DFT results

Formula	Space group	Case	Theory	Remark	Result
orthorhombic NbRuIrCu	Pmmm	-	DFT-PBEsol	-	lowest zone-center optical phonon frequency (negative if imaginary) 130.6 1/cm
hexagonal LaAuSi	P6<sub>3</sub>mc	-	SevenNet-l3i5 (machine-learned potential)	doubtful	lowest zone-center optical phonon frequency (negative if imaginary) 59.23 1/cm
Cr2Rh3Cu	P4/mmm	-	SevenNet-0 (machine-learned potential)	-	lowest zone-center optical phonon frequency (negative if imaginary) 80.90 1/cm
monoclinic H<sub>8</sub>NC<sub>3</sub>Cl	P2<sub>1</sub>/c	+1.2% uniaxial strain along [010]	DFT (r2SCAN)	-	lowest zone-center optical phonon frequency (negative if imaginary) 34.53 1/cm; one-third of the trace of the high-frequency dielectric tensor 2.439; long-wavelength refractive index n<sub>∞</sub> averaged over polarisation directions 1.562
tetragonal Nb<sub>2</sub>RuMo	P4/mmm	-	PET-OMat-S (machine-learned potential)	-	lowest zone-center optical phonon frequency (negative if imaginary) 122.7 1/cm
Ni5GeSi	P4/mmm	-	DFT-PBEsol	-	lowest zone-center optical phonon frequency (negative if imaginary) 142.5 1/cm
tetragonal CoPt<sub>3</sub>	P4/nmm	-	PET-OMat-S (machine-learned potential)	-	lowest zone-center optical phonon frequency (negative if imaginary) 40.37 1/cm
orthorhombic Ta<sub>2</sub>FeCo<sub>2</sub>	Immm	-	EAM (force field)	doubtful: it relaxed to a cell whose proportions differ from the given one's by over 8%	lowest zone-center optical phonon frequency (negative if imaginary) 45.60 1/cm
orthorhombic GdCoGe<sub>3</sub>	Pmn2<sub>1</sub>	-	DFT (r2SCAN)	-	lowest zone-center optical phonon frequency (negative if imaginary) 64.98 1/cm
trigonal Pb<sub>2</sub>NiF<sub>6</sub>	P-3m1	-	PBEsol+U	-	lowest zone-center optical phonon frequency (negative if imaginary) -146.2 1/cm
trigonal Sn<sub>2</sub>TiS<sub>6</sub>	P-31m	-	rev-vdW-DF2	-	lowest zone-center optical phonon frequency (negative if imaginary) -76.66 1/cm
Sr2In	P-62m	-	WC	-	lowest zone-center optical phonon frequency (negative if imaginary) 40.23 1/cm
trigonal Hf<sub>6</sub>AlGaN	P3m1	-	DFT-PBEsol	-	lowest zone-center optical phonon frequency (negative if imaginary) 49.03 1/cm
orthorhombic RhNiCuAl	Pmmm	-	PET-OMat-S (machine-learned potential)	-	lowest zone-center optical phonon frequency (negative if imaginary) 85.47 1/cm
monoclinic CuAgAsO<sub>3</sub>	Pc	-	DFT-PBEsol	-	lowest zone-center optical phonon frequency (negative if imaginary) 41.85 1/cm
rhombohedral ZnSb<sub>2</sub>Te	R3m	-	PBEsol+D3	-	lowest zone-center optical phonon frequency (negative if imaginary) 37.26 1/cm
tetragonal La<sub>2</sub>Ir<sub>3</sub>RhGe<sub>4</sub>	P-4m2	-	PET-OMat-S (machine-learned potential)	-	lowest zone-center optical phonon frequency (negative if imaginary) 58.65 1/cm
C7H4F2Se	P21/m	at 0.5 GPa	HSE06+D3	-	lowest zone-center optical phonon frequency (negative if imaginary) 24.93 1/cm
C10H6Cl2N2S2	P-1	at 1 GPa	r2SCAN+D3(BJ)	-	lowest zone-center optical phonon frequency (negative if imaginary) 60.94 1/cm
C10H10Cl2HgN6O2	P-1	at 1.5 GPa	rVV10	-	lowest zone-center optical phonon frequency (negative if imaginary) 22.10 1/cm
rhombohedral Cu<sub>3</sub>Pb	R-3m	-	PET-OMat-S (machine-learned potential)	-	lowest zone-center optical phonon frequency (negative if imaginary) 43.99 1/cm
ZrB2C	R-3m	on the lattice of UB2C	MACE-MPA-0 (machine-learned potential)	-	lowest zone-center optical phonon frequency (negative if imaginary) -103.5 1/cm
tetragonal Ni<sub>2</sub>CuAl<sub>4</sub>	I4/mmm	-	DFT-PBEsol	-	lowest zone-center optical phonon frequency (negative if imaginary) 77.11 1/cm
La4MnPdN4	Cmmm	-	SevenNet-0 (machine-learned potential)	-	lowest zone-center optical phonon frequency (negative if imaginary) 19.15 1/cm
tetragonal Sc<sub>3</sub>Ir<sub>2</sub>Zn	P4/mmm	-	DFT-PBEsol	-	lowest zone-center optical phonon frequency (negative if imaginary) 85.37 1/cm
tetragonal CoCu<sub>3</sub>Al	I4mm	-	DFT-PBEsol	-	lowest zone-center optical phonon frequency (negative if imaginary) 149.9 1/cm
monoclinic C<sub>18</sub>H<sub>10</sub>Cl<sub>2</sub>Sb<sub>2</sub>O<sub>4</sub>	P2<sub>1</sub>/c	-	r2SCAN+D3(BJ)	-	lowest zone-center optical phonon frequency (negative if imaginary) 19.13 1/cm
triclinic C<sub>7</sub>H<sub>7</sub>ClO<sub>4</sub>	P-1	at 0.5 GPa	PET-MAD-S 1.6+D3(BJ) (machine-learned potential)	-	lowest zone-center optical phonon frequency (negative if imaginary) 44.18 1/cm
monoclinic MnFePt<sub>3</sub>Ni<sub>3</sub>	C2/m	-	SevenNet-0 (machine-learned potential)	-	lowest zone-center optical phonon frequency (negative if imaginary) -34.21 1/cm
tetragonal AgPS<sub>2</sub>	P4mm	-	PBEsol+D3	-	lowest zone-center optical phonon frequency (negative if imaginary) -210.2 1/cm
MgPt5Al2	I4/mmm	-	PET-OMat-S (machine-learned potential)	-	lowest zone-center optical phonon frequency (negative if imaginary) 71.13 1/cm
orthorhombic TiW<sub>2</sub>Al<sub>6</sub>	C222	-	PET-MAD-S 1.6 (machine-learned potential)	-	lowest zone-center optical phonon frequency (negative if imaginary) -104.4 1/cm